compound	space group	case	theory	remark	result
RuAl	Pm-3m, cubic	Mg substituting for Ru at the (112) antiphase boundary, R = 1/2[11-1], after in-plane sliding away from the ideal structure	RPBE on r2SCAN geometries	not checked against measurements	segregation energy at the site closest to the fault plane (negative = bound) -0.295 eV
Cu	Fm-3m	H trapped at a vacancy, H next to 5 Cu	r2SCAN+rVV10 on rescaled r2SCAN geometries	-	interstitial H–vacancy binding energy without zero-point correction (positive = attractive) 0.30 eV; Eb(H–vacancy) for interstitial H (positive = bound, incl. r²SCAN ZPE) 0.30 eV
low quartz (SiO2)	-	Nb substitutional on Si, charge -1, spin 1, about C2 symmetry, nucleus: Si with 4 O at 1.58 to 1.63 Å, 3.17 Å from the atom with the most spin, mean of 2 alike	PBEsol on HSE06 geometries	-	local spin population from Voronoi analysis 0.004 electrons
Langmuir–Hinshelwood reaction SiH4* + Cl* → SiH3* + HCl* on the Si termination of PtSi(011) (axis convention b < a < c)	-	-	rev-vdW-DF2	this method missed its lab check; a lower path, on which other bonds change too, may exist	barrier height from the separately adsorbed reactants 1.39 eV
amorphous Si3N4 film surface with NH2 and NH site densities of 4.3 and 4.3 nm⁻², respectively	-	reaction N-H* + Ru(tmm)(CO)3 → N-Ru(CO)3(tmm·H)* (Ru(tmm)(CO)3 = tricarbonyl(trimethylenemethane)ruthenium) at a full inhibitor layer of HCOOH (bound by HCOOH + NH2* → CHO2* + NH3; 4.3 per nm²), slab cell with a surface area of 1.16 nm²	HSE06-D3(BJ)//r2SCAN+rVV10	not checked against measurements; from a constrained structure, not a true saddle; its edge-sharing tetrahedra may be unusually reactive; one patch of a glass that a learned potential made; the slab has a lower form; the true top may be higher	ETS relative to the separated reactants 0.86 eV; ΔE‡ (from the adsorbed state) 1.51 eV; TS energy on the inhibited surface relative to that on the uninhibited surface, each at its best site 0.51 eV
an adlayer of C6H6 on Si-terminated tetragonal WSi2(112)	-	1.66 nm² cell	r2SCAN+rVV10//rev-vdW-DF2	not checked against measurements; a forced packing, past saturation; lies above a mixture of thinner and denser layers in rev-vdW-DF2	integral adsorption energy per adsorbate at 3.0 nm⁻² (negative if bound) -0.11 eV
Ga,Ta-codoped polar orthorhombic Hf0.5Zr0.5O2 (Pca2₁) with 12.5% Ga and 12.5% Ta on the cation sites	-	cell and ions relaxed to zero stress, single Hf12Zr12Ga4Ta4O64 SQS cell, single-domain state, 1 along the long axis, 3 along P measured from the fluorite phase	DFT-PBEsol	not checked against measurements; functionals disagree widely	d33,f (clamped film, along c) -5.27 pm/V
low-density a-InGaZnO4 model with ρ = 5.53 g·cm⁻³	-	In atom (neighbours O at 2.02, 2.07, 2.08 and 2.10 Å; nearest metal Zn at 3.20 Å; 4.49 Å from the defect) at an O vacancy holding one H (charge 0; as H on metal; the missing O was bonded to 1 In and 2 Zn; nearest metals Zn at 1.3 Å, Zn at 2.1 Å, In at 2.1 Å, Ga at 3.1 Å and Zn at 3.7 Å)	LAK on r2SCAN geometries	not checked against measurements; a learned potential made the glass; it may ionize in a larger cell; the isotropic part lacks core polarization; this form is never the stable one in HSE06	isotropic ¹¹⁵In HFCC 116 MHz; principal value of A(¹¹⁵In) with the smallest magnitude 114 MHz; intermediate-magnitude principal value of the ¹¹⁵In hyperfine tensor 115 MHz; largest-magnitude eigenvalue of the In-115 hyperfine matrix 119 MHz
AlN(10-10), with one NH2 on each top Al and one H on each top N, after adsorbing 8.6 HCl per nm²	-	0.93 nm² cell	r2SCAN+rVV10	-	average Bader charge, before surface modification, on surface Al atoms that receive 1 added Cl 2.51 e; final-state mean Bader charge of surface aluminum bonded to 1 added Cl 2.50 e; avg. Al-N back bond length, surface before modification, intact bonds, surface Al with 1 added Cl 1.898 Å; mean bond distance from surface Al carrying 1 added Cl to its back-bonded N neighbours, intact bonds, after modification 1.878 Å
Mg-Ti co-doped wurtzite AlN with 8.33% Mg and 8.33% Ti on the cation sites	-	(0001) thin film under -2% biaxial strain, one quasirandom Al40Mg4Ti4N48 supercell	DFT-r2SCAN	not checked against measurements	a-axis length 3.088 Å; lattice parameter c 5.055 Å
aqueous-phase silicon–nitrogen bond hydrolysis assisted by HF in silicon nitride modeled as the Si(NH2)2F-NHSiH3 cluster	-	microsolvated by 3 extra waters, 1 mol/L etchant, associative route	PBE0-D3(BJ)/SMD//B3LYP-D4	this method missed its lab check	G_rel of intermediate 6 (adduct, 25 °C, zero at isolated reactants) -52.2 kJ mol⁻¹; Gibbs energy of the seventh transition state relative to the separated reactants (Si-N breaks, 25 °C) -36.2 kJ/mol; G(product complex) − G(separated reactants) at 25 °C -74.7 kJ mol⁻¹
Si	Fd-3m, cubic	Ni substituting for Si at the 30° Shockley partial, Burgers vector 1/6⟨112⟩, line along ⟨110⟩, glide plane (111), core structure: glide set, with its core atoms paired along the line, one defect per 15.4 Å of line	HSE06 on r2SCAN geometries	the same calculation in r2SCAN missed its lab check	binding energy to the dislocation (positive = attractive) for a mid-gap Fermi level, charge state 0 at the core and -1 in the bulk 1.18 eV; dislocation binding energy of the defect with charge 0, positive if attractive 1.18 eV; dislocation binding energy of the defect with charge -1, positive if attractive 1.15 eV